Ta2Cr3Ga in R-3m by r²SCAN -> ΔE_f -0.07 eV atom⁻¹
Ba3Pd3Ga8 in Immm by r²SCAN -> ΔE_f -0.58 eV atom⁻¹
CaCd4 in Immm by r²SCAN -> ΔE_f -0.25 eV atom⁻¹
Mg2MnWO6 in P2_1/c by r2SCAN+U -> ΔE_f -2.50 eV atom⁻¹
SrLaGaGe in Amm2 by r²SCAN -> ΔE_f -0.73 eV atom⁻¹
Cr3Mn in P4/mmm by r²SCAN -> ΔE_f 0.02 eV atom⁻¹
Mg2ZnSi in Amm2 by r²SCAN -> ΔE_f -0.07 eV atom⁻¹
Pa2CTe2 in C2/m by r²SCAN -> ΔE_f -0.95 eV atom⁻¹
Sc2Zn3In3 in P-6m2 by r²SCAN -> ΔE_f -0.29 eV atom⁻¹
ScRh3Al2 in P4/mmm by r²SCAN -> ΔE_f -1.11 eV atom⁻¹
MgFeAl9 in P6_3/mmc by r²SCAN -> ΔE_f 0.00 eV atom⁻¹
K2PaU3O12 in R-3m by r²SCAN -> ΔE_f -3.23 eV atom⁻¹
Te5Br2 in C2/c by r2SCAN+rVV10 -> ΔE_f -0.10 eV atom⁻¹
Ni4As3Se5 in R3 by r²SCAN -> ΔE_f -0.30 eV atom⁻¹
Y4Zn3In in R-3m by r²SCAN -> ΔE_f -0.45 eV atom⁻¹
Ra2CrPaO6 in Fm-3m by r2SCAN+U -> ΔE_f -3.27 eV atom⁻¹
GaBF4 in I-42m by r²SCAN -> ΔE_f -2.62 eV atom⁻¹
ordered PbSe0.5S0.5 in R-3m by r2SCAN+rVV10 -> ΔE_f -0.67 eV atom⁻¹
Zr2BS in P6_3/mmc by r²SCAN -> ΔE_f -1.38 eV atom⁻¹
C14H14ClNO2S in P-1 by r2SCAN+rVV10 -> ΔE_f -0.16 eV atom⁻¹
Mg2Mn3TiS8 in C2/m by r²SCAN -> ΔE_f -1.23 eV atom⁻¹
Ca3Y3Si4 in Amm2 by r²SCAN -> ΔE_f -0.66 eV atom⁻¹
Ba7Al(BO3)6 in R-3 by r²SCAN -> ΔE_f -2.97 eV atom⁻¹
Na2InNpCl6 in R3 by r2SCAN+U -> ΔE_f -1.97 eV atom⁻¹
C6H8N2O2S in P-1 by r2SCAN+rVV10 -> ΔE_f -0.25 eV atom⁻¹
Zr4C3P in P6_3/mmc by r²SCAN -> ΔE_f -1.14 eV atom⁻¹
FePtAl2 in P4/mmm by r²SCAN -> ΔE_f -0.66 eV atom⁻¹
BaCaLaSbO6 in P-1 by r²SCAN -> ΔE_f -2.82 eV atom⁻¹
Ba6SbP2I3 in C2/m by r2SCAN+rVV10 -> ΔE_f -1.69 eV atom⁻¹
Ca8Rh2Pd in Cm by r²SCAN -> ΔE_f -0.30 eV atom⁻¹
ScZrSe3 in C2/m by r²SCAN -> ΔE_f -1.73 eV atom⁻¹
Mg3Pt2 in C2/m by r²SCAN -> ΔE_f -0.77 eV atom⁻¹